NaYRuH6 [F-43m], H vacancy
functional: r2SCAN with HSE06 band edges
ZPL of the conduction-band-to-defect transition (initial charge state +1): 2.08 eV
Franck–Condon relaxation energy on electron trapping by the +1 charge state: 0.58 eV
mean phonon energy of the q → q − 1 electron-capture transition with q = +1: 104 meV
classical nonradiative multiphonon (NMP) barrier for electron capture in charge state +1: 0.99 eV
peak emission energy Eem for electron capture at charge +1 (if radiative): 1.51 eV
emission bandwidth at 300 K for electron capture by a center of charge +1: 0.59 eV

luzonite Ga3AlAs4 [P-43m], interstitial As
functional: r2SCAN with HSE06 band edges
zero-phonon line (ZPL) for hole capture at q = 0: 0.90 eV
Franck–Condon relaxation energy on hole trapping by the 0 charge state: 0.77 eV

C20H28CoNa2O26(110) slab [P-1], top layer HO3, then CH5O, from the bulk band edges
functional: r2SCAN+U+rVV10
E_vac − E_CBM: 4.15 eV

Cd4ZnTe5 [R3m], Sm on Cd's site, site 3a at 0 0 0
functional: HSE06
remark: 4f levels left out
(+/0) donor level above the valence band: 1.56 eV
(+/0) donor level below the conduction band: 0.01 eV